r2SCAN run on Ta3Nb3CN5 in Cm finished: density of states N(E) averaged over approximately E_F ± 0.4 eV = 0.259 states/eV per atom
PBEsol run on Pt4S3Se3Te2 in Pm, No. 6, uniaxial strain ∥ [010]: +0.8% finished: density of states N(E) averaged over approximately E_F ± 0.4 eV = 0.243 states/eV per atom, energy relative to the unstrained structure = 0.514 meV/atom, uniaxial stress (tension positive) = 1.022 GPa
vdW-DF-C09 run on WHf2SiO8 in Pm, at 3 GPa finished: density of states N(E) averaged over approximately E_F ± 0.4 eV = 0.232 states/eV per atom
PBE run on nickel zinc silicide Ni10Zn3Si3 in Amm2, No. 38, (010) biaxial strain, ε = +1.5% finished: density of states N(E) averaged over approximately E_F ± 0.4 eV = 0.531 states/eV per atom
PBE run on Nb3CN2 in Pmmn, -2% biaxial strain in the (001) plane finished: density of states N(E) averaged over approximately E_F ± 0.4 eV = 0.449 states/eV per atom, energy relative to the unstrained structure = 15.22 meV/atom, direction-averaged in-plane stress σ_ip (positive for tension) = -11.30 GPa
rVV10 run on B4N3Sb in Amm2, No. 38 finished: density of states N(E) averaged over approximately E_F ± 0.4 eV = 0.128 states/eV per atom
PBE run on Ta3Nb4P7 in C2/m finished: density of states N(E) averaged over approximately E_F ± 0.4 eV = 0.490 states/eV per atom
LDA run on V2SeTe3 in P-3m1, No. 164 finished: density of states N(E) averaged over approximately E_F ± 0.4 eV = 0.741 states/eV per atom, spin polarisation of the electronic states near the Fermi level = -15.42 %, maximum site-projected spin moment = 0.662 μB
PBE run on zinc manganese selenide ZnMn2Se4 in Fd-3m, No. 227 finished: density of states N(E) averaged over approximately E_F ± 0.4 eV = 0.443 states/eV per atom, spin polarisation of the electronic states near the Fermi level = 61.29 %, maximum site-projected spin moment = 3.773 μB
r2SCAN+D3(BJ) run on hexagonal cupric sulfide, uniaxial strain ∥ [0001]: +3.6% finished: density of states N(E) averaged over approximately E_F ± 0.4 eV = 0.281 states/eV per atom, energy relative to the unstrained structure = 10.67 meV/atom, uniaxial stress (tension positive) = 5.787 GPa
r2SCAN run on platinum silicide Pt6Si5 in P21/m, No. 11 finished: density of states N(E) averaged over approximately E_F ± 0.4 eV = 0.159 states/eV per atom
revPBE run on hafnium zirconium arsenide HfZrAs4 in Pmn21, No. 31, (100) biaxial strain, ε = +1.5% finished: density of states N(E) averaged over approximately E_F ± 0.4 eV = 0.170 states/eV per atom, energy relative to the unstrained structure = 5.338 meV/atom, direction-averaged in-plane stress σ_ip (positive for tension) = 2.900 GPa